Simulation summary

formula & symmetry & system & functional & share of the lattice thermal conductivity that is tunnelling between modes at 300 K by the Boltzmann equation in a learned potential, with one element's mass changed [%] & share of the heat-carrying phonons' scattering that is by four-phonon collisions at 300 K by the Boltzmann equation in a learned potential, with one element's mass changed [%] & free path beyond which half of the heat is carried at 300 K by the Boltzmann equation in a learned potential, with one element's mass changed [nm] & lattice thermal conductivity along a at 300 K by the Boltzmann equation in a learned potential, with one element's mass changed [W/(m K)] & lattice thermal conductivity along b at 300 K by the Boltzmann equation in a learned potential, with one element's mass changed [W/(m K)] & lattice thermal conductivity along c at 300 K by the Boltzmann equation in a learned potential, with one element's mass changed [W/(m K)] \\
\hline
ordered Mg0.2Cd0.8Te & #119 & temperature: 300, mass of: Cd, mass: 200.6 & Boltzmann equation in PET-MAD, on a structure that the potential relaxed and DFT didn't, with Cd's mass set to 200.6 & 2.24 & 32.6 & 119.4 & 3.03 & 3.03 & 2.70 \\
SrLa2Te4 & I-42d & temperature: 300, mass of: Sr, mass: 207.2 & Boltzmann equation in PET-MAD, on a structure that the potential relaxed and DFT didn't, with Sr's mass set to 207.2 & 19.03 & 9.1 & 10.8 & 0.82 & 0.82 & 0.93 \\
ZnWO4 & P2/c & temperature: 300, mass of: W, mass: 92.9 & Boltzmann equation in PET-OMAD, on a structure that the potential relaxed and DFT didn't, with W's mass set to 92.9 & 9.30 & 8.5 & 11.8 & 4.12 & 2.85 & 6.30 \\
LiYCl4 & I41/a & temperature: 300, mass of: Y, mass: 138.9 & Boltzmann equation in PET-MAD, on a structure that the potential relaxed and DFT didn't, with Y's mass set to 138.9 & 21.00 & 8.0 & 13.8 & 1.35 & 1.35 & 1.30 \\
kesterite Ag2ZnSiSe4 & - & temperature: 300, grain: 20, mass of: Si, mass: 74.0 & Boltzmann equation in PET-MAD, on a structure that the potential relaxed and DFT didn't, with Si's mass set to 74 & 25.07 & 27.3 & 4.1 & 0.60 & 0.60 & 0.49 \\
LaScSe3 & #62 & temperature: 300, grain: 10, mass of: Sc, mass: 102.9 & Boltzmann equation in PET-MAD, on a structure that the potential relaxed and DFT didn't, with Sc's mass set to 102.9 & 15.31 & 8.6 & 7.8 & 1.05 & 1.84 & 1.12 \\